Calculated properties

crystal	case	method	remark	result
interstitial H near the Al2O3/Al0.25Ga0.75N(0001) interface	5.0 Å into the Al0.25Ga0.75N from interface 2, the N face, (000-1), of Al0.25Ga0.75N against Al2O3, bonded to 1 Ga + 1 N at charge +1, bonded to 1 Al + 2 Ga at charge -1	HSE06	one site in one model; one charge is only metastable; this method missed its lab check; includes rebonding	vertical level above valence band of Al0.25Ga0.75N (charge 0 to +1) 0.07 eV; relaxation energy after the vertical transition (charge 0 to +1) 3.67 eV; mass-weighted displacement ΔQ between the charge states (+1/0) 7.3 amu^½ Å
V_N near the Si3N4/Al0.25Ga0.75N interface on the polar faces of Al0.25Ga0.75N	3.3 Å deep in Al0.25Ga0.75N from interface 2, the N-polar (000-1) face of Al0.25Ga0.75N in contact with Si3N4, coordinated by 1 Al and 3 Ga	HSE06	one site in one model; a metastable level; this method missed its lab check	vertical level above valence band of Al0.25Ga0.75N (charge +2 to +1) 1.88 eV; relaxation energy after the vertical transition (charge +2 to +1) 1.05 eV; mass-weighted displacement ΔQ between the charge states (+2/+1) 4.0 amu^½ Å